Computed values

## diamond-cubic Ge (Fd-3m, #227), at 300 K within the relaxation time approximation
r2SCAN + Boltzmann transport (3- and 4-phonon and isotope scattering) results
MFP at the 10% point of the phonon thermal conductivity accumulation function: 28 nm
MFP at the 50% point of the phonon thermal conductivity accumulation function: 310 nm
MFP at the 90% point of the phonon thermal conductivity accumulation function: 8700 nm

## zinc-blende InAs (F-43m), 300 K, relaxation-time approximation
HSE06 (partly with r2SCAN force constants) + Boltzmann transport (3- and 4-phonon and isotope scattering) results
MFP at the 10% point of the phonon thermal conductivity accumulation function: 33 nm
MFP at the 50% point of the phonon thermal conductivity accumulation function: 420 nm
MFP at the 90% point of the phonon thermal conductivity accumulation function: 2400 nm

## cubic BAs, at 300 K within the relaxation time approximation
r2SCAN + Boltzmann transport (3- and 4-phonon and isotope scattering) results
MFP at the 10% point of the phonon thermal conductivity accumulation function: 480 nm
MFP at the 50% point of the phonon thermal conductivity accumulation function: 880 nm
MFP at the 90% point of the phonon thermal conductivity accumulation function: 1500 nm

## B3 AlP, at 300 K within the relaxation time approximation
r2SCAN + Boltzmann transport (3- and 4-phonon and isotope scattering) results
MFP at the 10% point of the phonon thermal conductivity accumulation function: 47 nm
MFP at the 50% point of the phonon thermal conductivity accumulation function: 190 nm
MFP at the 90% point of the phonon thermal conductivity accumulation function: 2000 nm